Formula & Case & Method & Ni-N distance in the transition state (breaking bond) [Å] & N-H distance in the transition state (forming bond) [Å] & Magnitude of the transition state's imaginary frequency (rigid slab) [cm-1] & Net Bader charge on the adsorbate in the transition state [e] & Zero-point correction to the forward barrier [eV] \\
\hline
the reaction Ni(Me-amd)2* + H* → Ni(Me-amd)* + HMe-amd* on Ni/Si-terminated NiSi(111) & HMe-amd: N,N'-dimethylacetamidine, Me-amd: N,N'-dimethylacetamidinate & rev-vdW-DF2 & 3.06 & 1.31 & 1277 & -1.33 & -0.07 \\